DFT results

chalcopyrite LiGaSe2; r2SCAN+D4; enthalpy of formation: -1.0 eV/atom
Mg2CdZnO4 in Cm, #8; PBEsol; lowest zone-center optical phonon frequency (negative if imaginary): 71.78 cm⁻¹; direction-averaged optical dielectric constant: 4.148; directionally averaged long-wavelength refractive index: 2.037
W3Ru in Pm-3n; LDA; density of electronic states g(E) within roughly 0.2 eV on either side of the Fermi level: 1.023 states/eV per atom
Al2B3N5 in R3m, #160, -1.5% biaxial strain in the (0001) plane; r2SCAN+D3(BJ); strain energy: 7.609 meV atom⁻¹; mean biaxial stress (tension positive): -11.00 GPa
ZnPtAs in F-43m, #216; PBEsol; lowest zone-center optical phonon frequency (negative if imaginary): 135.9 cm⁻¹; electron mean free path at 300 K: 3.641 nm
Cd5HgSe3Te3 in P3m1, #156; LDA; computed E_g: 0.0 eV
ScZrTi2P2 in I4mm, #107; r2SCAN; enthalpy of formation: -1.3 eV/atom
Li3ReO4 in I-42m, #121; HSE06; lattice parameter along the a axis: 5.017 Å; length of lattice vector c: 6.925 Å; calculated density: 5.164 g/cc; average nearest-neighbor distance: 1.896 Å; smallest first-neighbour distance of lithium: 1.971 Å; maximum first-shell bond length around lithium: 2.080 Å
NbIr2Ga in I4/mmm; r2SCAN; calculated density: 15.12 g/cc; average nearest-neighbor distance: 2.738 Å; lattice parameter along the a axis: 4.018 Å; length of lattice vector c: 7.442 Å; avg. NN distance at the Nb site (12 neighbors): 2.772 Å
Ta2NbSnS8 in Pmm2, #25, on the lattice of Ta2NbVS8; HSE06+D3(BJ); density of electronic states g(E) within roughly 0.4 eV on either side of the Fermi level: 0.375 states/eV per atom
Mg3ZnO4 in C2/m, #12, +1.6% biaxial strain in the (010) plane; SCAN0; computed lowest direct bandgap: 6.528 eV
Be4CdS5 in I-4m2, #119; PBEsol; elastic tensor component C13: 65.56 GPa; elastic tensor component C33: 148.0 GPa; elastic tensor component C44: 54.77 GPa; Voigt-Reuss-Hill Poisson ratio ν_VRH: 0.271; longitudinal sound speed in the polycrystalline material: 6.876 km s⁻¹; polycrystalline shear wave velocity: 3.856 km s⁻¹
K2TlAsI6 in R3, #146; MS-PBEl; enthalpy of formation: -0.8 eV/atom
HfNbMo2C4 in Pmm2, #25; r2SCAN+SOC; enthalpy of formation: -0.4 eV/atom
Y4Ti4Si3Ge in I4mm, #107; r2SCAN; enthalpy of formation: -0.7 eV/atom
WAlB4 in P6/mmm, #191; MS-PBEl; density of electronic states g(E) within roughly 0.2 eV on either side of the Fermi level: 0.345 states/eV per atom
zinc-blende GaSb, +2.4% biaxial strain in the (111) plane, other dimensions held; HSE06; computed E_g: 0.3 eV; vs observed: unstrained GaSb (sphalerite, F-43m): band gap = 0.72 eV
HgMg3Se3Te in P3m1, +2.4% biaxial strain in the (11-20) plane, other dimensions held; PBEsol; strain energy: 9.351 meV atom⁻¹; mean biaxial stress (tension positive): 2.117 GPa
VPd in Pmma, -0.75% uniaxial strain along [100]; MACE-MPA-0 (machine-learned potential); mean atomic volume: 14 Å³/atom
Ba2ZnTe2F2 in P-4m2, #115, +1.12% shear strain between [001] and [100]; PBEsol; static dielectric constant: 13
In4RhCu in I422; r2SCAN; computed E_g: 0.0 eV
Rb4IrO4 in C2/m, #12; HSE06; average electron effective mass: 3.16 m_e
Ac2Lu2Te5S in Cm, #8, -2.4% biaxial strain in the (010) plane, other dimensions held; PET-MAD-S 1.6 (machine-learned potential); lowest zone-center optical phonon frequency (negative if imaginary): 41.15 cm⁻¹
ZrWC in P-62m; r2SCAN; lattice parameter along the a axis: 6.548 Å; length of lattice vector c: 3.257 Å; calculated density: 11.82 g/cc; average nearest-neighbor distance: 2.431 Å